Calculated properties

Crystal & Symmetry & Case & Theory & Remark & Result \\
\hline
Sr2PbZr3F18 & Immm & - & r²SCAN & - & energy of mixing ΔE_mix (reference states: SrZrF₆ and PbZrF₆, both in space group Fm3̄m) 0.173 meV atom⁻¹ \\
Ir₂HfSc₂ & P3̄m1 & neutral Hf on the Ir site (HfIr), 45-atom cell & r²SCAN & - & electronic DOS in a window of about ±0.4 eV centered on the Fermi energy 0.604 states/eV per atom \\
Sn₃In₃Au₃Pd & P3m1 & neutral Sn on the Au site (SnAu) (next to 1 Au, 1 In and 6 Sn), 30-atom cell & r²SCAN+SOC & doubtful & electronic DOS in a window of about ±0.4 eV centered on the Fermi energy 0.356 states/eV per atom \\
Cu2InAlS2Se2 & C2 & (100) surface, 13.8 Å film & HSE & - & theoretical direct gap E_g,dir 2.110 eV \\